Computed values

Calculations on the (0 0 1) surface of BaPtSi₃ (I4mm, no. 107) (outermost layer Ba, subsurface Si and, on the other side, outermost layer Pt, subsurface 2 Si) with r2SCAN meta-GGA yield a mean surface excess energy per unit area of 1.03 J/m^2 and an average tensile surface stress (τ_11 + τ_22)/2 of 0.6 N/m.
With r2SCAN meta-GGA, we obtain for the (0001) surface of NbMn₂ (P6₃/mmc, no. 194) (outermost layer Nb, subsurface Mn and, on the other side, outermost layer 3 Mn, subsurface Nb) a mean surface excess energy per unit area of 2.60 J/m^2 and an average tensile surface stress (τ_11 + τ_22)/2 of 1.0 N/m.